{"formula": "CuMnV10Si4", "sg": "I-42m", "case": "at 5 GPa", "xc": "r²SCAN", "density of electronic states g(E) within roughly 0.4 eV on either side of the Fermi level [states/eV per atom]": 0.668}